Calculated properties

RPBE at r2SCAN's lattice gives the v_{Si}–Hᵢ pair in 3C-carborundum (3C polytype, charge -1, C3v symmetry) a H–C bond length at the defect of 1.101 Å.